{"formula": "silver titanium telluride Ag4TiTe4", "sg": "I-42m, #121", "xc": "r2SCAN+rVV10 and r2SCAN", "conduction-band Fröhlich electron–phonon coupling constant": 0.331, "electron polaron stabilization energy [meV]": 5.9, "polaron-renormalized electron effective mass [m_0]": 1.0, "hole Fröhlich parameter α_h": 0.301, "binding energy E_pol of a hole polaron [meV]": 5.4, "polaron mass for holes [m_0]": 0.84}